Task: estimate the ωB97M-V//ωB97X-D3(BJ) result for the loss of Cl⁻ from CH$_{2}$ClI on gas-phase electron attachment to leave neutral CH$_{2}$I (remark: not checked against measurements).
Answer: thermodynamic threshold energy at 0 K -0.20 eV

Task: estimate the HSE06 hybrid DFT result for Cu in an interstitial position (Cu$_\text{i}$) in alpha-AlF$_{3}$ (space group R$\bar{3}$c) (remark: a lower state may be missing; this method missed its lab check on levels).
Answer: no-phonon line energy for electron trapping by the defect in charge state +2 7.57 eV, structural relaxation energy after a defect of charge +2 captures an electron 1.97 eV, mean phonon energy ħω for electron capture at q = +2 60 meV, lower limit of the Huang-Rhys parameter for electron capture at q = +2 32.7, classical NMP barrier (e⁻ capture, initial charge state +2) 3.97 eV and emission peak energy for radiative electron capture in charge state +2 5.60 eV